Calculated properties

Calculations on tetragonal strontium copper oxychloride (I4/mmm, no. 139) (element: O, hole: whole) with r²SCAN, with a whole hole yield an energy of the first inflection in the oxygen K-edge XANES in the full core-hole (FCH) approximation of 528.8 eV, a position of the first O K-edge XANES peak (full core hole) of 529.3 eV, an O K-edge XANES first-peak cross section (full core hole) of 0.350 Mb and a position of the most intense feature in the oxygen K-edge spectrum calculated with a full 1s hole of 533.9 eV. With r²SCAN, with a whole hole, we obtain for AgO (Fm-3m) (element: O, hole: whole) an energy of the first inflection in the oxygen K-edge XANES in the full core-hole (FCH) approximation of 527.9 eV, a position of the first O K-edge XANES peak (full core hole) of 528.4 eV, an O K-edge XANES first-peak cross section (full core hole) of 0.804 Mb and a position of the most intense feature in the oxygen K-edge spectrum calculated with a full 1s hole of 537.3 eV. Calculations on RuOCl2 (Immm) (element: O, hole: whole) with r²SCAN, with a whole hole yield an energy of the first inflection in the oxygen K-edge XANES in the full core-hole (FCH) approximation of 529.3 eV, a position of the first O K-edge XANES peak (full core hole) of 529.7 eV, an O K-edge XANES first-peak cross section (full core hole) of 1.511 Mb and a position of the most intense feature in the oxygen K-edge spectrum calculated with a full 1s hole of 529.7 eV.